Computed values

DD-PBE0 on HSE06 geometries predicts that the complex formed by Au at a substitutional site and Te at a substitutional site in diamond cubic elemental silicon (Fd-3m) (charge 0, spin 1/2, about Cs symmetry, nucleus: Te with 3 Si at 2.56 to 2.57 Å and 1 Au at 2.75 Å, part of the defect, 2.75 Å from the atom with the most spin) (remark: the isotropic part lacks core polarization) has an isotropic ¹²⁵Te hyperfine coupling a of 58.4 MHz and an axial ¹²⁵Te hyperfine coupling b (A∥ = a + 2b) of 2.24 MHz.